Relaxed structures from a DFT study of N on O's site near the interface of Al2O3 on Al0.25Ga0.75N(0001)

They can include metastable forms and reference structures, such as a clean host or a free molecule. Learned potentials proposed many of the starting structures, and made any amorphous part.

A periodic cell (Al71Ga56H4N76O78, charge +5), relaxed in r2SCAN:
285
Lattice="11.4785 0 0 -0.4415 11.47 0 -0.3357 -0.4538 23.5157" pbc="T T T"
N 3.462 0.872 0.033
N 5.538 3.176 0.038
N 2.495 4.004 0.135
N 10.914 4.794 0.139
N 7.797 5.488 0.063
N 0.773 10.079 0.073
N 0.33 1.682 0.2
N 8.694 2.406 0.17
N 4.679 6.288 0.199
N 6.887 8.591 0.18
N 6.51 0.166 0.315
N 1.705 7.079 0.288
N 9.998 7.841 0.347
N 3.915 9.323 0.254
N 9.084 10.922 0.336
Al 5.145 1.445 0.734
Ga 2.158 2.174 0.724
Ga 7.315 3.718 0.694
Ga 10.452 3.001 0.761
Ga 4.284 4.474 0.771
Ga 1.19 5.261 0.818
Ga 9.53 6.003 0.82
Ga 6.502 6.774 0.777
Ga 2.537 10.614 0.771
Ga 10.93 11.337 0.802
Al 8.254 0.719 0.884
Al 3.458 7.577 0.852
Ga 0.321 8.347 0.858
Ga 8.628 9.101 0.906
Al 5.634 9.841 0.852
N 5.174 1.389 2.677
N 2.156 2.162 2.701
N 10.517 2.963 2.715
N 7.394 3.722 2.69
N 4.321 4.487 2.724
N 6.526 6.79 2.734
N 3.407 7.551 2.739
N 5.661 9.884 2.743
N 2.556 10.658 2.73
N 10.954 11.366 2.746
N 8.242 0.677 2.763
N 1.243 5.298 2.767
N 9.612 6.006 2.772
N 0.394 8.299 2.799
N 8.726 9.085 2.823
Al 6.508 0.174 3.342
Al 3.451 0.922 3.341
Ga 5.637 3.179 3.326
Ga 2.555 3.959 3.344
Ga 0.379 1.686 3.356
Ga 8.738 2.462 3.354
Ga 10.96 4.736 3.388
Ga 7.835 5.493 3.364
Ga 4.758 6.275 3.36
Al 1.696 7.039 3.381
Ga 10.077 7.802 3.387
Ga 6.953 8.575 3.403
Ga 3.878 9.353 3.354
Ga 0.817 10.108 3.396
Ga 9.174 10.89 3.387
N 6.554 0.173 5.241
N 3.443 0.893 5.258
N 0.359 1.71 5.311
N 8.815 2.468 5.304
N 5.68 3.209 5.279
N 2.59 3.969 5.292
N 10.971 4.698 5.347
N 7.85 5.537 5.316
N 4.829 6.306 5.316
N 1.708 7.031 5.274
N 10.075 7.831 5.341
N 3.875 9.376 5.304
N 0.864 10.118 5.34
N 9.21 10.838 5.337
N 7.022 8.559 5.35
Ga 8.317 0.676 5.917
Ga 5.212 1.427 5.904
Al 10.541 2.941 5.933
Ga 7.451 3.727 5.912
Ga 4.357 4.505 5.906
Ga 1.276 5.256 5.94
Ga 9.646 6.022 5.923
Al 6.564 6.81 5.907
Ga 3.464 7.579 5.931
Ga 0.396 8.324 5.932
Al 8.766 9.09 5.916
Ga 5.666 9.867 5.913
Al 2.589 10.629 5.927
Ga -0.052 -0.091 5.954
Ga 2.143 2.191 5.951
N 10.566 2.872 7.835
N 6.599 6.81 7.794
N 8.816 9.103 7.813
N 2.638 10.602 7.826
N 0.017 -0.07 7.911
N 8.353 0.697 7.872
N 5.24 1.443 7.852
N 2.142 2.232 7.933
N 7.512 3.69 7.862
N 4.347 4.487 7.852
N 1.347 5.22 7.906
N 9.697 6.001 7.88
N 3.496 7.612 7.889
N 0.441 8.306 7.881
N 5.653 9.869 7.859
Ga 5.713 3.225 8.448
Ga 11.029 4.67 8.425
Ga 7.89 5.511 8.432
Ga 4.833 6.292 8.423
Ga 10.143 7.823 8.441
Ga 7.032 8.62 8.436
Ga 6.578 0.182 8.495
Ga 3.483 0.912 8.501
Al 0.417 1.672 8.513
Al 8.819 2.434 8.454
Al 2.651 3.974 8.506
Ga 1.75 7.028 8.531
Al 3.929 9.374 8.476
Ga 0.891 10.085 8.535
Ga 9.265 10.887 8.487
N 8.859 2.447 10.346
N 4.877 6.278 10.345
N 5.729 3.274 10.39
N 11.025 4.623 10.38
N 7.907 5.543 10.404
N 10.178 7.796 10.403
N 7.035 8.713 10.376
N 3.947 9.417 10.371
N 9.31 10.887 10.437
N 6.561 0.198 10.452
N 3.491 0.887 10.473
N 0.42 1.669 10.456
N 2.741 4.003 10.455
N 1.775 6.996 10.541
N 0.947 10.036 10.507
Ga 9.732 5.989 10.753
Ga 7.527 3.712 10.942
Ga 5.247 1.51 11.018
Ga 2.204 2.206 11.002
Al 10.555 2.88 10.997
Al 4.507 4.56 10.995
Ga 1.297 5.179 10.999
Ga 6.605 6.895 10.958
Ga 3.594 7.605 10.959
Ga 8.845 9.115 10.972
Al 5.679 9.92 11.005
Ga 0.041 -0.163 11.132
Ga 8.363 0.669 11.077
Al 2.652 10.604 11.114
Ga 0.443 8.259 11.156
H 8.363 0.623 12.617
O 9.628 5.519 12.682
O 6.717 7.428 12.73
O 4.042 7.529 12.74
O 10.552 2.8 12.82
O 7.561 3.493 12.829
O 4.932 4.767 12.756
O 9.237 8.991 12.815
O 5.424 9.966 12.756
O 4.947 2.048 12.851
O 0.887 4.97 12.89
O 2.679 10.824 12.908
O 2.059 2.373 12.953
O -0.136 10.843 12.961
O 0.285 7.893 13.106
N 8.841 6.101 13.436
Al 0.653 3.298 13.579
Al 5.872 3.426 13.65
Al 8.171 7.89 13.629
Al 4.227 6.082 13.732
Al 5.389 8.372 13.712
Al 9.003 2.96 13.817
Al 3.523 2.145 13.945
Al 0.988 6.438 13.878
Al 10.743 9.372 13.867
Al 4.241 10.775 13.861
Al 1.693 -0.219 14.171
O 2.657 6.166 14.492
O 8.797 1.382 14.645
O 5.62 0.458 14.849
O 6.993 8.674 14.807
O 4.273 3.496 14.878
O 5.285 6.825 14.876
O 4.255 9.328 14.886
O 3.184 0.71 14.977
O 9.722 4.124 15.014
O 0.505 0.86 15.06
O 6.908 3.03 15.138
O 9.387 7.435 15.066
O 0.756 9.745 15.098
O 9.525 10.196 15.114
Al 10.234 0.469 15.261
O 0.823 3.376 15.325
Al 8.943 5.679 15.318
Al 7.135 1.14 15.448
O 0.51 6.092 15.625
Al 8.029 9.642 15.907
O 7.348 5.692 16.042
Al -0.326 4.543 16.147
Al 6.482 7.312 16.118
Al 2.222 6.343 16.196
Al 4.534 0.793 16.379
O 7.318 11.119 16.441
Al 0.588 1.938 16.59
Al 4.085 3.864 16.614
Al 7.062 3.986 16.62
Al 3.934 9.035 16.568
O 2.363 8.059 16.66
O 10.349 1.291 16.796
Al 0.93 9.201 16.755
O 9.823 5.736 16.946
O 6.18 1.464 17.04
O 7.944 8.241 17.025
Al 9.576 7.513 17.082
O 3.721 2.243 17.168
O 2.947 5.125 17.213
O 5.212 7.946 17.237
O 10.781 8.766 17.325
O 3.925 10.686 17.294
O -0.185 3.454 17.539
O 5.586 4.336 17.451
O 8.475 3.7 17.648
Al 7.125 0.354 17.969
O 1.477 1.344 18.046
Al 9.602 2.371 17.961
O 1.507 9.831 18.339
Al 8.997 5.234 18.645
O 8.459 1.153 18.678
Al 3.206 2.217 18.874
O 9.616 7.145 18.931
Al 4.97 7.586 18.967
Al 10.24 9.279 19.026
Al 1.488 -0.073 19.137
O 5.859 10.734 19.081
O 2.051 3.607 19.232
Al 2.754 5.269 19.242
O 1.489 6.579 19.178
O 3.648 8.742 19.217
O 8.631 10.053 19.197
Al 4.043 10.577 19.234
O -0.673 10.965 19.196
Al 5.698 4.547 19.282
O 4.464 5.933 19.291
Al 0.232 3.39 19.364
O 3.343 0.509 19.502
O 10.527 2.09 19.482
O 10.574 4.861 19.512
Al 1.859 8.385 19.5
Al 9.806 0.423 19.598
O 4.696 3.106 19.635
O 7.425 5.095 19.57
Al 7.057 9.609 19.713
Al -0.298 6.606 19.763
O 6.428 8.014 19.781
O 0.055 8.452 19.97
O 1.536 -0.376 21.039
O 0.477 3.54 21.234
O 2.904 5.1 21.178
O 3.935 10.51 21.195
O 9.248 0.54 21.311
O 6.658 1.993 21.264
O 1.997 8.534 21.327
O 5.696 4.692 21.354
O 3.298 2.186 21.475
Al 5.137 2.793 21.468
O 8.874 3.777 21.477
Al 7.524 5.043 21.533
O 10.75 6.296 21.496
O 7.186 9.672 21.483
Al 3.124 0.354 21.572
O 7.954 6.834 21.598
O 4.764 7.556 21.573
O 9.961 9.196 21.626
Al 10.53 4.467 21.746
Al 6.566 7.994 21.744
Al 0.429 9.497 21.65
Al 8.288 2.044 21.787
Al 2.167 3.568 21.764
Al 4.365 5.827 21.848
Al 3.609 8.909 21.906
Al 9.551 7.469 22.039
Al 8.69 10.398 22.032
H -0.015 1.212 22.693
H 6.202 -0.304 22.804
H 1.34 6.646 22.782

A periodic cell (Al71Ga56H4N76O78, charge +4, net moment 1 μB), relaxed in r2SCAN:
285
Lattice="11.4785 0 0 -0.4415 11.47 0 -0.3357 -0.4538 23.5157" pbc="T T T"
N 3.462 0.87 0.034
N 5.539 3.172 0.028
N 7.797 5.487 0.055
N 0.773 10.073 0.072
N 0.336 1.674 0.206
N 8.697 2.397 0.164
N 2.493 4.004 0.152
N 10.916 4.791 0.158
N 4.677 6.288 0.205
N 6.882 8.588 0.177
N 6.512 0.156 0.319
N 1.704 7.073 0.295
N 9.998 7.836 0.344
N 3.911 9.314 0.262
N 9.088 10.915 0.344
Al 5.151 1.441 0.741
Ga 2.159 2.171 0.744
Ga 7.322 3.71 0.703
Ga 10.456 2.988 0.773
Ga 4.291 4.461 0.786
Ga 1.193 5.255 0.846
Ga 9.53 5.994 0.837
Ga 6.506 6.762 0.791
Ga 2.536 10.61 0.788
Ga 10.935 11.33 0.821
Al 8.259 0.713 0.895
Al 3.454 7.565 0.872
Ga 0.322 8.338 0.87
Ga 8.63 9.09 0.92
Al 5.635 9.831 0.868
N 5.172 1.378 2.677
N 2.158 2.153 2.71
N 10.518 2.951 2.717
N 7.393 3.714 2.691
N 4.319 4.478 2.735
N 6.518 6.784 2.743
N 2.553 10.649 2.739
N 8.237 0.666 2.769
N 1.239 5.29 2.785
N 9.603 5.998 2.782
N 3.399 7.544 2.752
N 0.389 8.287 2.806
N 8.717 9.075 2.83
N 5.655 9.875 2.752
N 10.95 11.352 2.758
Al 6.504 0.164 3.346
Al 3.449 0.915 3.345
Ga 8.736 2.456 3.347
Ga 5.638 3.175 3.324
Ga 2.554 3.958 3.349
Ga 0.374 1.678 3.355
Ga 10.951 4.728 3.385
Ga 7.825 5.488 3.368
Ga 4.753 6.268 3.369
Al 1.687 7.031 3.388
Ga 10.066 7.794 3.392
Ga 6.947 8.565 3.414
Ga 3.874 9.346 3.365
Ga 0.81 10.096 3.402
Ga 9.165 10.876 3.395
N 6.548 0.147 5.25
N 3.439 0.873 5.266
N 0.355 1.694 5.315
N 8.814 2.447 5.304
N 5.672 3.187 5.284
N 2.584 3.953 5.303
N 7.838 5.521 5.331
N 4.825 6.29 5.336
N 1.705 7.016 5.286
N 3.876 9.361 5.324
N 0.862 10.101 5.35
N 10.966 4.681 5.35
N 10.066 7.819 5.355
N 7.015 8.538 5.369
N 9.203 10.811 5.352
Ga -0.053 -0.11 5.941
Ga 8.315 0.652 5.907
Ga 5.213 1.401 5.897
Ga 2.14 2.172 5.936
Al 10.539 2.923 5.917
Ga 7.447 3.694 5.889
Ga 4.356 4.478 5.893
Ga 1.272 5.234 5.93
Ga 9.646 5.999 5.902
Al 6.562 6.789 5.912
Ga 3.464 7.559 5.929
Ga 0.392 8.303 5.925
Al 8.757 9.064 5.928
Ga 5.67 9.841 5.925
Al 2.588 10.608 5.923
N 10.56 2.856 7.83
N 7.5 3.645 7.849
N 6.594 6.788 7.822
N 8.788 9.069 7.849
N 2.632 10.58 7.833
N 0.006 -0.088 7.909
N 8.342 0.668 7.871
N 5.232 1.41 7.859
N 2.135 2.213 7.936
N 4.34 4.46 7.855
N 1.343 5.204 7.919
N 9.695 5.974 7.869
N 3.497 7.595 7.911
N 0.432 8.283 7.89
N 5.654 9.837 7.898
Al 8.815 2.4 8.426
Ga 5.701 3.195 8.423
Ga 11.021 4.654 8.41
Ga 7.897 5.458 8.371
Ga 4.819 6.259 8.399
Ga 10.134 7.785 8.427
Ga 6.575 0.159 8.499
Ga 3.472 0.894 8.485
Al 0.407 1.656 8.487
Al 2.644 3.953 8.489
Ga 1.748 7.012 8.516
Ga 7.012 8.591 8.469
Al 3.921 9.362 8.478
Ga 0.876 10.069 8.512
Ga 9.255 10.869 8.465
N 8.865 2.396 10.324
N 7.909 5.449 10.337
N 4.879 6.236 10.348
N 0.412 1.654 10.441
N 5.71 3.231 10.384
N 11.02 4.61 10.386
N 10.171 7.744 10.398
N 3.938 9.409 10.39
N 9.298 10.853 10.42
N 6.557 0.163 10.473
N 3.476 0.864 10.472
N 2.738 3.981 10.459
N 7.006 8.638 10.539
N 0.929 10.019 10.5
N 1.802 6.983 10.568
Ga 9.701 5.94 10.769
Ga 7.52 3.632 10.89
Ga 6.646 6.777 10.852
Ga 3.627 7.595 10.934
Ga 8.874 9.079 10.943
Ga 5.234 1.473 11.002
Ga 2.191 2.185 10.98
Al 10.548 2.864 10.966
Al 4.504 4.518 10.983
Ga 1.297 5.163 10.977
Ga 0.027 -0.17 11.093
Ga 8.369 0.631 11.082
Ga 0.439 8.238 11.116
Al 5.642 9.916 11.068
Al 2.626 10.591 11.106
H 8.399 0.573 12.621
O 9.478 5.687 12.695
O 4.36 7.563 12.676
O 10.539 2.812 12.796
O 7.534 3.335 12.775
O 4.982 4.767 12.759
O 7.518 6.832 12.794
O 9.345 9.05 12.787
O 5.344 10.052 12.829
O 4.91 2.021 12.861
O 0.901 4.979 12.879
O 2.631 10.828 12.899
O 2.03 2.369 12.954
O -0.135 10.92 12.951
O 0.33 7.938 13.09
N 8.336 5.767 13.298
Al 0.63 3.32 13.554
Al 5.883 3.381 13.627
Al 4.318 6.124 13.702
Al 8.997 2.937 13.781
Al 0.996 6.459 13.832
Al 8.337 8.105 13.768
Al 10.838 9.425 13.822
Al 3.492 2.2 13.941
Al 5.243 8.576 13.895
Al 4.144 10.936 13.92
Al 1.689 -0.168 14.14
O 2.714 6.299 14.408
O 8.809 1.393 14.668
O 6.985 8.82 14.663
O 5.361 6.941 14.834
O 5.646 0.513 14.91
O 3.235 0.707 14.932
O 4.259 3.524 14.876
O 9.697 4.158 14.941
O 9.366 7.397 15.029
O 4.145 9.456 14.986
O 0.519 0.87 15.08
O 6.912 3.064 15.129
O 0.754 9.783 15.076
O 9.495 10.196 15.106
Al 8.876 5.682 15.237
Al 10.247 0.473 15.266
O 0.795 3.389 15.299
Al 7.161 1.193 15.482
O 0.543 6.099 15.57
Al 7.978 9.717 15.919
Al -0.353 4.574 16.109
O 7.323 5.691 16.073
Al 2.239 6.385 16.135
Al 6.471 7.285 16.183
Al 4.577 0.851 16.422
O 7.734 -0.299 16.488
Al 0.579 1.963 16.596
Al 4.073 3.891 16.617
Al 7.044 3.969 16.648
O 2.332 8.088 16.651
Al 3.88 9.095 16.694
Al 0.897 9.225 16.734
O 10.349 1.286 16.804
O 9.806 5.749 16.875
O 7.893 8.257 16.941
Al 9.553 7.522 17.017
O 6.22 1.559 17.081
O 2.955 5.171 17.147
O 3.717 2.267 17.17
O 5.183 7.952 17.238
O 10.744 8.79 17.277
O 3.953 10.767 17.346
O -0.2 3.469 17.504
O 5.569 4.357 17.458
O 8.486 3.707 17.629
Al 7.126 0.422 18.027
O 1.479 1.36 18.035
Al 9.626 2.394 17.963
O 1.489 9.856 18.304
Al 8.989 5.256 18.614
O 8.483 1.195 18.702
Al 3.204 2.245 18.894
O 9.592 7.167 18.867
Al 4.956 7.604 18.995
Al 10.219 9.285 19.001
Al 1.481 -0.053 19.133
O 3.633 8.786 19.14
O 8.613 10.062 19.145
O 5.864 10.788 19.123
O 2.048 3.648 19.173
O 1.49 6.6 19.17
O -0.68 10.969 19.178
Al 5.693 4.561 19.305
Al 2.747 5.298 19.27
O 4.451 5.948 19.272
Al 4.051 10.625 19.283
Al 0.235 3.441 19.352
O 10.58 4.898 19.43
O 3.328 0.531 19.511
O 10.567 2.109 19.474
O 7.425 5.108 19.546
Al 1.84 8.408 19.479
Al 9.827 0.45 19.607
O 4.691 3.117 19.641
Al -0.316 6.619 19.735
Al 7.058 9.64 19.729
O 6.426 8.047 19.763
O 0.039 8.457 19.929
O 1.522 -0.369 21.03
O 6.677 2.021 21.224
O 0.489 3.601 21.211
O 2.911 5.106 21.177
O 3.918 10.511 21.193
O 9.259 0.539 21.305
O 5.699 4.715 21.338
O 1.993 8.553 21.296
O 3.277 2.2 21.461
Al 5.151 2.794 21.496
O 8.894 3.787 21.463
O 10.728 6.294 21.464
O 4.75 7.568 21.535
O 7.2 9.679 21.488
Al 3.102 0.369 21.598
Al 7.533 5.048 21.553
O 7.95 6.845 21.579
O 9.963 9.197 21.607
Al 0.422 9.506 21.662
Al 8.291 2.051 21.797
Al 2.164 3.584 21.805
Al 10.536 4.474 21.8
Al 6.567 8.003 21.761
Al 4.366 5.834 21.873
Al 3.594 8.913 21.931
Al 9.547 7.47 22.048
Al 8.704 10.404 22.051
H -0.006 1.193 22.7
H 6.21 -0.318 22.81
H 1.341 6.631 22.789

A periodic cell (Al71Ga56H4N76O78, charge +3), relaxed in r2SCAN:
285
Lattice="11.4785 0 0 -0.4415 11.47 0 -0.3357 -0.4538 23.5157" pbc="T T T"
N 3.467 0.867 0.032
N 5.541 3.17 0.029
N 2.496 4.002 0.145
N 10.92 4.79 0.149
N 7.8 5.484 0.054
N 0.778 10.072 0.071
N 0.339 1.673 0.204
N 8.701 2.395 0.163
N 4.68 6.284 0.205
N 6.887 8.586 0.179
N 6.516 0.155 0.319
N 1.708 7.072 0.294
N 10.002 7.834 0.345
N 3.917 9.314 0.261
N 9.09 10.915 0.338
Al 5.153 1.44 0.74
Ga 2.162 2.17 0.74
Ga 7.325 3.708 0.701
Ga 10.46 2.989 0.77
Ga 4.292 4.458 0.786
Ga 1.195 5.253 0.84
Ga 9.534 5.991 0.833
Ga 6.51 6.76 0.789
Ga 2.541 10.608 0.785
Ga 10.937 11.329 0.817
Al 8.263 0.712 0.894
Al 3.459 7.564 0.87
Ga 0.326 8.337 0.869
Ga 8.634 9.089 0.917
Al 5.639 9.829 0.868
N 5.173 1.379 2.677
N 2.158 2.155 2.709
N 10.519 2.953 2.715
N 7.394 3.714 2.689
N 4.318 4.478 2.735
N 6.519 6.784 2.741
N 2.554 10.651 2.738
N 8.239 0.668 2.768
N 1.239 5.291 2.781
N 9.605 5.998 2.778
N 3.4 7.544 2.751
N 0.391 8.288 2.805
N 8.719 9.076 2.828
N 5.657 9.876 2.752
N 10.95 11.354 2.756
Al 6.505 0.165 3.347
Al 3.449 0.916 3.345
Ga 5.638 3.177 3.327
Ga 0.373 1.68 3.357
Ga 8.737 2.458 3.351
Ga 2.552 3.96 3.352
Ga 10.951 4.731 3.387
Ga 7.827 5.488 3.368
Ga 4.754 6.269 3.371
Al 1.687 7.032 3.389
Ga 10.067 7.794 3.392
Ga 6.949 8.565 3.415
Ga 3.875 9.347 3.366
Ga 0.811 10.098 3.404
Ga 9.166 10.877 3.397
N 6.547 0.15 5.248
N 3.437 0.877 5.265
N 0.35 1.7 5.317
N 8.813 2.452 5.307
N 5.67 3.192 5.285
N 2.578 3.959 5.305
N 10.962 4.686 5.349
N 7.838 5.524 5.325
N 4.824 6.294 5.335
N 1.702 7.018 5.287
N 10.065 7.822 5.35
N 3.874 9.363 5.322
N 7.015 8.539 5.367
N 0.86 10.104 5.35
N 9.202 10.815 5.35
Ga -0.055 -0.106 5.947
Ga 8.315 0.656 5.911
Ga 5.212 1.405 5.9
Ga 2.137 2.176 5.942
Al 10.537 2.932 5.928
Ga 7.447 3.703 5.899
Ga 4.352 4.482 5.898
Ga 1.264 5.238 5.944
Ga 9.642 6.004 5.91
Al 6.563 6.789 5.919
Ga 3.461 7.561 5.934
Ga 0.388 8.306 5.933
Al 8.758 9.066 5.932
Ga 5.669 9.843 5.928
Al 2.587 10.611 5.926
N 10.555 2.872 7.841
N 6.595 6.785 7.822
N 8.79 9.074 7.843
N 2.63 10.585 7.833
N 0.004 -0.079 7.911
N 8.34 0.673 7.871
N 5.229 1.415 7.858
N 2.129 2.22 7.937
N 7.497 3.657 7.854
N 4.329 4.466 7.854
N 1.327 5.21 7.931
N 9.688 5.986 7.864
N 3.491 7.599 7.909
N 0.426 8.289 7.893
N 5.652 9.841 7.893
Al 8.808 2.406 8.435
Ga 5.696 3.204 8.427
Ga 10.996 4.678 8.448
Ga 7.904 5.469 8.409
Ga 4.82 6.266 8.408
Ga 6.572 0.163 8.501
Ga 3.467 0.9 8.488
Al 0.399 1.665 8.496
Al 2.633 3.963 8.498
Ga 1.742 7.02 8.529
Ga 10.127 7.787 8.453
Ga 7.015 8.589 8.477
Al 3.921 9.364 8.481
Ga 0.873 10.074 8.518
Ga 9.252 10.869 8.473
N 8.855 2.398 10.325
N 4.867 6.24 10.345
N 0.403 1.667 10.448
N 5.698 3.24 10.377
N 10.987 4.636 10.424
N 7.914 5.452 10.366
N 10.166 7.759 10.407
N 3.941 9.412 10.39
N 9.299 10.861 10.421
N 6.552 0.169 10.472
N 3.468 0.872 10.471
N 2.72 3.991 10.463
N 7.01 8.64 10.498
N 0.931 10.031 10.501
N 1.792 6.994 10.572
Ga 7.509 3.641 10.905
Ga 9.674 5.971 10.918
Ga 6.631 6.774 10.894
Ga 3.621 7.596 10.946
Ga 5.229 1.482 11.001
Ga 2.183 2.195 10.988
Al 10.531 2.875 10.972
Al 4.491 4.525 10.985
Ga 1.278 5.177 10.991
Ga 8.864 9.093 10.969
Al 5.662 9.905 11.05
Ga 0.025 -0.165 11.103
Ga 8.366 0.636 11.091
Ga 0.428 8.252 11.128
Al 2.631 10.594 11.104
H 8.407 0.536 12.626
O 4.319 7.552 12.69
O 4.887 2.022 12.844
O 10.511 2.837 12.798
O 7.497 3.225 12.752
O 4.949 4.752 12.758
O 9.361 6.258 12.796
O 7.149 6.897 12.772
O 9.286 9.083 12.818
O 5.413 10.002 12.815
O 0.863 4.995 12.888
O 2.666 10.82 12.899
O 2.017 2.383 12.958
O -0.121 10.915 12.955
O 0.32 7.958 13.096
N 8.064 5.837 13.332
Al 0.609 3.331 13.555
Al 5.873 3.374 13.617
Al 8.446 7.833 13.648
Al 4.295 6.111 13.709
Al 8.957 2.962 13.782
Al 0.962 6.473 13.848
Al 10.797 9.436 13.843
Al 3.485 2.182 13.938
Al 5.335 8.501 13.865
Al 4.2 10.877 13.886
Al 1.703 -0.182 14.153
O 2.685 6.273 14.403
O 8.818 1.414 14.672
O 7.062 8.652 14.667
O 5.647 0.51 14.863
O 3.227 0.703 14.944
O 4.257 3.502 14.876
O 9.669 4.221 14.891
O 5.309 6.894 14.88
O 4.226 9.421 14.954
O 0.535 0.884 15.076
O 6.916 3.075 15.126
O 9.459 7.447 15.092
O 0.778 9.782 15.085
O 9.554 10.228 15.105
Al 8.849 5.746 15.175
Al 10.261 0.496 15.258
O 0.756 3.403 15.298
Al 7.164 1.175 15.456
O 0.54 6.108 15.595
Al 8.035 9.66 15.829
Al -0.388 4.593 16.111
O 7.346 5.727 16.119
Al 2.246 6.371 16.133
Al 6.51 7.331 16.141
Al 4.573 0.83 16.394
O 7.306 11.112 16.412
Al 0.582 1.978 16.592
Al 4.09 3.877 16.612
Al 7.069 4.008 16.627
O 2.365 8.079 16.644
Al 3.918 9.075 16.646
Al 0.927 9.219 16.737
O 10.361 1.296 16.8
O 9.8 5.741 16.891
Al 9.579 7.525 17.004
O 7.933 8.286 16.971
O 6.221 1.491 17.052
O 3.73 2.253 17.168
O 2.967 5.157 17.151
O 5.222 7.973 17.237
O 10.784 8.781 17.296
O 3.947 10.739 17.32
O -0.202 3.478 17.507
O 5.587 4.328 17.455
O 8.486 3.696 17.629
Al 7.15 0.346 17.962
O 1.48 1.365 18.041
Al 9.614 2.381 17.959
O 1.513 9.848 18.316
Al 8.999 5.258 18.598
O 8.483 1.149 18.662
Al 3.208 2.236 18.884
O 9.618 7.177 18.879
Al 4.976 7.596 18.972
Al 10.233 9.269 18.999
Al 1.489 -0.06 19.128
O 5.874 10.746 19.089
O 2.051 3.64 19.178
O 1.499 6.595 19.172
O 3.65 8.765 19.166
O 8.632 10.056 19.181
O -0.669 10.962 19.173
Al 0.231 3.429 19.344
Al 5.705 4.552 19.292
Al 2.758 5.289 19.253
O 4.465 5.941 19.263
Al 4.057 10.605 19.259
O 3.34 0.521 19.501
O 10.548 2.103 19.473
O 10.579 4.893 19.451
O 7.436 5.102 19.548
Al 1.858 8.401 19.488
Al 9.823 0.429 19.596
O 4.693 3.116 19.641
Al -0.306 6.618 19.739
Al 7.068 9.613 19.72
O 6.435 8.022 19.775
O 0.057 8.459 19.948
O 1.532 -0.373 21.029
O 6.681 2.019 21.229
O 0.492 3.584 21.209
O 2.918 5.1 21.172
O 3.932 10.509 21.189
O 9.259 0.537 21.3
O 5.706 4.71 21.338
O 2.005 8.548 21.307
O 3.284 2.192 21.46
Al 5.154 2.793 21.489
O 8.897 3.781 21.467
Al 7.539 5.044 21.544
O 10.744 6.294 21.472
O 7.197 9.673 21.484
Al 3.114 0.361 21.59
O 7.961 6.839 21.585
O 4.76 7.56 21.552
O 9.967 9.193 21.617
Al 0.43 9.5 21.657
Al 8.297 2.046 21.795
Al 2.169 3.578 21.793
Al 10.541 4.471 21.785
Al 6.573 7.994 21.76
Al 4.372 5.829 21.87
Al 3.608 8.91 21.926
Al 9.556 7.467 22.048
Al 8.702 10.399 22.042
H -0.003 1.193 22.698
H 6.213 -0.32 22.809
H 1.345 6.633 22.788
